First-principles data

- Ni4CuIn (F-43m), neutral In-on-Ni antisite, 24-atom cell, from the pure elements: DFT (LDA) (remark: not the ground state; doubtful: it includes the strain energy of another functional's geometry) E_form 0.65 eV
- TiNb2Zn6 (P6/mmm), neutral H interstitial, 27-atom cell: OFR2 density of electronic states g(E) within roughly 0.4 eV on either side of the Fermi level 0.510 states/eV per atom
- SrBiAsO5 (P-1), neutral Sr vacancy, 32-atom cell, from the pure elements: DFT-PBEsol E_form 10.26 eV
- cubic Ga1 Ni4 Sc1 (F-43m), neutral vacant Ga site (Va(Ga)), 24 atoms per supercell: HISS density of electronic states g(E) within roughly 0.4 eV on either side of the Fermi level 0.486 states/eV per atom